{"compound": "gaseous BCl3(AsH3)", "system": "name: (arsine)trichloroboron", "method": "binary-encounter-Bethe (BEB) theory on Hartree-Fock orbitals with an ωB97M-V threshold", "remark": "not checked against measurements", "total electron-impact ionization cross section at 12 eV [Å²]": 0.312, "total electron-impact ionization cross section at 15 eV [Å²]": 2.07, "total electron-impact ionization cross section at 20 eV [Å²]": 5.97, "total electron-impact ionization cross section at 30 eV [Å²]": 11.2, "total electron-impact ionization cross section at 50 eV [Å²]": 15.2, "total electron-impact ionization cross section at 70 eV [Å²]": 15.8}
{"compound": "decomposition of adsorbed Al(CH3)F2 to adsorbed AlF2 and adsorbed CH3 on the Rh(211) surface", "method": "rev-vdW-DF2", "Al-C distance in the transition state (breaking bond) [Å]": 2.46, "magnitude of the transition state's imaginary frequency (rigid slab) [cm-1]": 52, "net Bader charge on the adsorbate in the transition state [e]": 0.38, "zero-point correction to the forward barrier [eV]": -0.02}
{"compound": "gas-phase addition of Si2H6 to WO2Cl2 to form W(SiH3O)2Cl2", "method": "ωB97M-V//ωB97X-D3(BJ)", "remark": "not checked against measurements; strong spin-orbit coupling is left out", "reaction enthalpy at 298 K [kJ/mol]": -99.7, "Gibbs energy of reaction at 100 °C and 1 bar [kJ/mol]": -52.1, "Gibbs energy of reaction at 200 °C and 1 bar [kJ/mol]": -37.0, "Gibbs energy of reaction at 300 °C and 1 bar [kJ/mol]": -21.6, "Gibbs energy of reaction at 400 °C and 1 bar [kJ/mol]": -6.0}
{"compound": "TiSi2", "space_group": "Fddd", "system": "free-standing 0.64 nm thick (001) film, with a the shortest axis and c the longest, 3 atomic layers, with 5.1 N atoms/nm² adsorbed in an ordered layer on the top face, 300 K, current along [100]", "method": "PBEsol on rescaled r2SCAN geometries", "remark": "not checked against measurements", "ballistic conductance per width (Fermi level shifted by -0.2 eV) [G₀/nm]": 3.90, "ballistic conductance per width (Fermi level shifted by -0.1 eV) [G₀/nm]": 3.69, "ballistic conductance per width (Fermi level shifted by +0.1 eV) [G₀/nm]": 4.11, "ballistic conductance per width (Fermi level shifted by +0.2 eV) [G₀/nm]": 4.93}
{"compound": "dissociative electron attachment to gas-phase SiH2(OH) yielding SiH(OH)⁻ + H", "method": "B2GP-PLYP-D3(BJ)//ωB97X-D3(BJ)", "remark": "not checked against measurements", "thermochemical threshold energy at 0 K [eV]": 2.09}
{"compound": "amorphous In-Ga-Zn oxide (In:Ga:Zn = 1:1:2)", "system": "Ga atom (bonded to 4 O; 3.95 Å from the defect) at an O vacancy (charge +2; the missing O was bonded to 2 Ga and 1 Zn; nearest metals Zn at 1.9 Å, Ga at 2.2 Å, Zn at 2.5 Å, Zn at 2.6 Å and Ga at 2.9 Å)", "method": "LAK on r2SCAN geometries", "remark": "such values missed their lab check; a learned potential made the glass; includes a lasting rearrangement of the glass", "quadrupole coupling C_Q of ⁷¹Ga [MHz]": -9.7}
{"compound": "amorphous InGaZnO4 (a-InGaZnO4)", "system": "O atom (bonded to 3 In and 1 Ga; 2.93 Å from the defect) at interstitial H (charge +1; as a hydroxyl; nearest metals In at 2.5 Å, Ga at 2.5 Å, Zn at 2.5 Å, In at 2.5 Å and In at 3.0 Å)", "method": "DFT (r2SCAN)", "remark": "such values missed their lab check; a learned potential made the glass; the sign means little, as η is near 1", "quadrupole coupling C_Q of ¹⁷O [MHz]": 1.71, "field-gradient asymmetry η": 0.97}
{"compound": "amorphous phase of In-Ga-Zn-O with 4:1:1 cation stoichiometry", "system": "In atom (bonded to 6 O; to 5 O without the defect; 2.72 Å from the defect) at interstitial H (charge +1; as a hydroxyl; nearest metals Zn at 2.3 Å, In at 2.6 Å, Ga at 2.7 Å, In at 2.7 Å and In at 2.9 Å)", "method": "DFT (r2SCAN)", "remark": "such values missed their lab check, which had only other elements; a learned potential made the glass; includes a lasting rearrangement of the glass", "quadrupole coupling C_Q of ¹¹⁵In [MHz]": 297, "field-gradient asymmetry η": 0.26}
{"compound": "aqueous reaction HF + Si(OH)3(OSi(OH)(OSi(OH)3)2) → Si(OH)4 + Si(OH)3(OSiF(OH)(OSi(OH)3))", "system": "non-ionized species at 1 mol·L⁻¹ in pure water, solvent not modeled explicitly", "method": "ωB97M-V/SMD//B3LYP-D4", "remark": "checked against only a few measurements; the continuum hydrates HF too weakly", "Gibbs energy of reaction at 25 °C [kJ/mol]": -20.0, "electronic energy of reaction [kJ/mol]": 1.0}
{"compound": "beta-silicon nitride", "space_group": "P63/m", "system": "complex formed by O on the N site and O at an interstitial site, charge 0, spin 1/2, on the N site with 3 Si at a mean 1.73 Å, about Cs symmetry, nucleus: O with 2 Si at 1.65 Å, part of the defect, 4.56 Å from the atom with the most spin", "method": "hybrid DFT (HSE06)", "principal ¹⁷O hyperfine value (smallest in size) [MHz]": 0.06, "principal ¹⁷O hyperfine value (middle in size) [MHz]": 0.12, "principal ¹⁷O hyperfine value (largest in size) [MHz]": -0.27, "core-polarization part of the isotropic ¹⁷O hyperfine coupling [MHz]": 0.02}
{"compound": "Σ11 (113)[1-10] symmetric tilt grain boundary in CsCl-type RhAl", "method": "DFT (r2SCAN)", "remark": "not checked against measurements", "work of separation [J/m²]": 3.40}
{"compound": "tetragonal (P42/nmc) HfO2 with In on 3.12% of the cation sites and Ta on 3.12% of the cation sites", "system": "stress-free, one quasi-random Hf30InTaO64 cell", "method": "r2SCAN+rVV10", "remark": "this method missed its lab check", "energy relative to the polar Pca21 phase [meV per formula unit]": 77.8}
{"compound": "electron-induced loss of a singly charged fluorine cation from gas-phase CF3SO3H leaving neutral CF2SO2OH and 2 free electrons", "system": "parent molecule: trifluoromethanesulfonic acid", "method": "ωB97M-V//ωB97X-D3(BJ)", "remark": "not checked against measurements", "thermochemical threshold energy at 0 K [eV]": 22.68}
{"compound": "amorphous phase of In-Ga-Zn-O with 5:1:6 cation stoichiometry", "system": "Zn atom (bonded to 4 O and 1 H; to 5 O without the defect; 1.77 Å from the defect) at interstitial H (charge -1; as H on metal; nearest metals Zn at 1.7 Å, Zn at 1.8 Å, In at 2.6 Å, In at 2.9 Å and Ga at 3.0 Å)", "method": "DFT (r2SCAN)", "remark": "such values missed their lab check; a learned potential made the glass; usually not the lowest form at this charge", "quadrupole coupling C_Q of ⁶⁷Zn [MHz]": 13.0, "field-gradient asymmetry η": 0.73}
{"compound": "SiHI2 adsorbate on the Ni/Si-terminated NiSi(111) slab with a pre-existing Si adlayer of 2.6 atoms nm⁻²", "system": "A = 1.16 nm²", "method": "rev-vdW-DF2", "net Bader charge on the adsorbate [e]": -0.09, "work function change on adsorption [eV]": 0.10, "highest harmonic wavenumber of the adsorbate [cm-1]": 2124}
{"compound": "3C-silicon carbide", "space_group": "F-43m", "system": "Cd on the Si site, net charge -2 per defect, number density 1 x 10^20/cm^3, scattering by free charge carriers excluded", "method": "PBEsol (partly with r2SCAN force constants) + T-matrix and Boltzmann transport", "remark": "the same calculation in r2SCAN missed its lab check on dopants that give free carriers; the defect's scattering is probably a little low; may not be converged in the phonon mesh; from a small supercell, whose images affect the defect strongly", "lattice thermal conductivity at 300 K (free paths limited by boundaries to 20 nm) [W/(m K)]": 29.7, "lattice thermal conductivity at 300 K (free paths limited by boundaries to 100 nm) [W/(m K)]": 64.9, "lattice thermal conductivity at 300 K (free paths limited by boundaries to 1000 nm) [W/(m K)]": 102}
{"compound": "isolated slab with 8 metal-atom layers built from bulk ferroelectric Pca21 HfO2 in the (101) orientation", "system": "polar axis: c, cell: 1x2 (73 Å²), positive face: F⁻ added, negative face: F replaces O, 3 of each per cell", "method": "one-shot HSE06 on r2SCAN+rVV10 orbitals and geometries", "remark": "not checked against measurements; the k-mesh can miss a band edge", "electron affinity (from the bulk band edge, polarization's positive face) [eV]": 3.00, "electron affinity (from the bulk band edge, polarization's negative face) [eV]": 1.76}
{"compound": "Hf0.5Zr0.5O2 in the tetragonal P42/nmc phase with 6.25% germanium substitution on the cation sublattice", "system": "0 GPa, Hf15Zr15Ge2O64 quasirandom supercell, single configuration", "method": "r2SCAN+rVV10", "remark": "the cell is held, and may deform if free", "effective polar phonon frequency [cm-1]": 188}
{"compound": "c-boron arsenide", "system": "Ge on the B site, net charge +1 per defect, number density 1 x 10^20/cm^3, scattering by free charge carriers excluded", "method": "r2SCAN + T-matrix and Boltzmann transport", "remark": "this method missed its lab check on dopants that give free carriers", "mean phonon-defect scattering rate from the mass change alone (1.5 THz) [ns⁻¹]": 0.17, "mean phonon-defect scattering rate from the mass change alone (2 THz) [ns⁻¹]": 0.64, "mean phonon-defect scattering rate from the mass change alone (3 THz) [ns⁻¹]": 5.7, "mean phonon-defect scattering rate from the mass change alone (4 THz) [ns⁻¹]": 42, "mean phonon-defect scattering rate from the mass change alone (6 THz) [ns⁻¹]": 24, "mean phonon-defect scattering rate from the mass change alone (8 THz) [ns⁻¹]": 16}
{"compound": "the gas-phase reaction Cd(NEt2)2 → Cd(NEt2) + NEt2", "method": "a collision-limit estimate on ωB97M-V//PBE0-D3(BJ)", "remark": "not checked against measurements", "log10 of an upper bound on the high-pressure rate constant in s⁻¹ (200 °C)": -6.6, "log10 of an upper bound on the high-pressure rate constant in s⁻¹ (300 °C)": -1.9, "log10 of an upper bound on the high-pressure rate constant in s⁻¹ (400 °C)": 1.4}
{"compound": "gas-phase ion-pair formation e⁻ + ZrCl2(OtBu) → ZrCl(OtBu)⁺ + Cl⁻ + e⁻", "method": "PBE0-D3(BJ)//ωB97X-D3(BJ)", "remark": "not checked against measurements", "thermochemical threshold energy at 0 K [eV]": 8.05}
{"compound": "SiO2 on Si(001) (model 2)", "system": "Si atom (bonded to 1 O at 1.64 Å, 1 H at 1.65 Å and 2 Si at 2.33 to 2.35 Å; bonded to the added H; 2.8 Å into the Si from the interface) at an O vacancy with added H (charge +1; 1.3 Å into the Si from the interface) in a stack", "method": "HSE06 ΔSCF", "remark": "atoms' shifts narrowly missed their lab check; one small model of the interface; the frozen core made Si's shifts 12% too large in test molecules", "core-level Si 2p binding-energy shift (relative to the mean line inside the Si without the defect) [eV]": 2.19}
{"compound": "one Hf atom on a free-standing trigonal-prismatic (1H) WSe2 monolayer lacking one Se atom in the upper face and the Se atom directly beneath it", "method": "r2SCAN+rVV10", "remark": "not checked against measurements; leaving the opening costs more", "barrier to pass through the sheet from where it lands [eV]": 3.08}
{"compound": "the reaction CH3C(CH)CH* → CH3CCH* + CH* on Al/Ni-terminated NiAl(110)", "method": "optB88-vdW//rev-vdW-DF2", "remark": "not checked against measurements", "reaction energy (each species adsorbed separately) [eV]": 0.16}